Formula; Symmetry; System; experiment; Method; Calculated smallest direct gap [eV]
Sn2AlTaO6; P4/mmm; -; -; PBE0; 2.905
cubic SrTiO3; Pm-3m; +1% biaxial strain in the (001) plane; unstrained SrTiO3 (cubic perovskite, Pm-3m): smallest direct gap = 3.75 eV; HSE06; 3.631
trigonal Sc2Ge2S5; P-3m1; -; -; LDA; 0.713
trigonal Mo2S2SeTe; P3m1; +1% strain applied along the [0001] axis; -; SCAN; 0.464
tetragonal YH2F; P4/mmm; at 3 GPa; -; HSE06@PBE; 3.652
monoclinic Au3TlS2; C2/m; at the lattice parameters of KAu3S2; -; HSE06@PBE; 1.656
wurtzite aluminum antimonide; -; -; AlSb (F-43m): smallest direct gap = 2.22 eV (300 K, optical); GW (G₀W₀@PBE); 1.473
MoSeTe; P-6m2; +2.25% biaxial strain in the (0001) plane; -; HSE06; 1.288